Calculated properties

PBE predicts that orthorhombic nickel monosilicide in Pnma, no. 62 (+3% biaxial strain in the (001) plane) has a frequency of the lowest Γ-point optical mode (negative values denote imaginary frequencies) of 142.9 1/cm.
PBE gives trigonal AuCuSnBi in P3m1, no. 156 (+2% biaxial strain in the (11-20) plane) a frequency of the lowest Γ-point optical mode (negative values denote imaginary frequencies) of 64.70 1/cm.
PBE gives a free-standing 2D crystal of molybdenum(IV) selenide (MoSe2) (on the lattice of MoS2) a frequency of the lowest Γ-point optical mode (negative values denote imaginary frequencies) of 162.5 1/cm.
LDA gives wurtzite cadmium monosulfide a frequency of the lowest Γ-point optical mode (negative values denote imaginary frequencies) of 41.55 1/cm.
PBEsol predicts that tetragonal Hf2TiSiO8 in I-4m2, no. 119 has a frequency of the lowest Γ-point optical mode (negative values denote imaginary frequencies) of 112.4 1/cm, a direction-averaged optical dielectric constant of 4.508, a direction-averaged n(0) of 2.123 and a birefringence Δn (ne − no) of 0.155.
rev-vdW-DF2 predicts that BN in Fmm2 (at 2 GPa) has a frequency of the lowest Γ-point optical mode (negative values denote imaginary frequencies) of 734.6 1/cm.
r2SCAN gives fluorite-type cobalt disilicide in Fm-3m, no. 225 a frequency of the lowest Γ-point optical mode (negative values denote imaginary frequencies) of 340.3 1/cm.
MACE-MPA-0+D3(BJ) (machine-learned potential) gives tetragonal Ca2ZrPbO6 in P4/mmm, no. 123 a frequency of the lowest Γ-point optical mode (negative values denote imaginary frequencies) of -239.3 1/cm.
MACE-MPA-0 (machine-learned potential) predicts that Cu2H2OS in Pm (+0.8% biaxial strain in the (001) plane) has a frequency of the lowest Γ-point optical mode (negative values denote imaginary frequencies) of 84.27 1/cm.
revPBE gives tetragonal MgFeTe2 in P-4m2, no. 115 (remark: not the ground state) a frequency of the lowest Γ-point optical mode (negative values denote imaginary frequencies) of 57.44 1/cm.
PET-OMat-S (machine-learned potential) gives rhombohedral Ga2AlBAs4 in R3m, no. 160 a frequency of the lowest Γ-point optical mode (negative values denote imaginary frequencies) of 51.57 1/cm.
PET-MAD-S 1.6+D3(BJ) (machine-learned potential) predicts that trigonal Hf2SnO6 in P-3m1, no. 164 (at 2.5 GPa) has a frequency of the lowest Γ-point optical mode (negative values denote imaginary frequencies) of 87.44 1/cm.
r2SCAN predicts that cubic caesium hexafluorogermanate (Cs2GeF6) in Fm-3m, no. 225 (on the lattice of Cs2SiF6) has a frequency of the lowest Γ-point optical mode (negative values denote imaginary frequencies) of 69.06 1/cm, a direction-averaged optical dielectric constant of 2.051, a direction-averaged n(0) of 1.432 and a birefringence Δn (ne − no) of 0.000.
PBE+D3(BJ) gives SnMoTeO8 in P3m1 a frequency of the lowest Γ-point optical mode (negative values denote imaginary frequencies) of -93.21 1/cm and a direction-averaged optical dielectric constant of 3.718.
PET-OMat-S (machine-learned potential) predicts that hexagonal VNbC2 in P-6m2, no. 187 (-3% biaxial strain in the (0001) plane) has a frequency of the lowest Γ-point optical mode (negative values denote imaginary frequencies) of 187.3 1/cm.
LDA predicts that MoPtNi in Imm2 has a frequency of the lowest Γ-point optical mode (negative values denote imaginary frequencies) of 151.3 1/cm.